PBEsol ΔSCF on r2SCAN+rVV10 geometries gives a C atom (bonded to 3 H and C; one of 2 alike) of intact adsorbed HNEt2 on a-Al$_2$O$_3$ (7.2 OH/nm²) (coverage = 0.90/nm2) (remark: not checked against measurements; one small patch, and a learned potential made the glass; the surface is metastable, as it has a lower form) a core-level C 1s binding-energy shift (relative to C bonded to 3 H and C in gaseous HNEt2) of -0.25 eV.